{"compound": "tetragonal Nb₅Mo₄", "space_group": "I4/mmm, #139", "method": "r²SCAN", "energy width ΔE of the hyperbolic window [eV]": 0.00, "average interband dielectric loss factor ε″ over the 800–2500 nm band": 44}